First-principles data

ordered Au$_3$Sn$_{3.5}$Si$_{1.5}$P$_6$ [Cmm2] by r²SCAN+rVV10 → volume 20.9 Å3/atom
KTl$_3$Te$_2$SeS [P2$_1$], temperature: 300, bands: hse06, carriers: electrons, doping: 19 by r²SCAN's bands fitted to HSE06's (without spin-orbit coupling) → HSE06 bandgap used in the calculation 1.26 eV
Y$_2$MnO$_5$ [C2/m] by DFT (PBEsol) → ΔH$_f$ -2.96 eV per atom
AlSiAsO$_5$ [C2/c] by hybrid DFT (HSE06) → calculated band gap E$_g$ 5.26 eV
MnFe$_3$Ga [P2$_1$/m], (10-2) facet by DFT (r2SCAN) → surface energy 1.98 J/m2
LiNbRhIn [F-43m] by r²SCAN+rVV10 → volume 15.6 Å3/atom
Zr$_3$Al$_2$SiC$_5$ [P6$_3$mc] by r²SCAN+rVV10 → ratio of the second-largest to the largest principal plasma energy 1, fraction of incident solar radiation absorbed by a flat surface 55 %, visible light transmittance of a film 10 nm thick 51 %, −ε$_1$/ε$_2$ at 633 nm 0.00, reflectivity R(λ = 633 nm) 35 %, 633 nm reflectivity contrast between light polarizations 23 points
HfBeGa$_2$ [P4/mmm], (111) facet by DFT (PBEsol) → vacuum work function 4.51 eV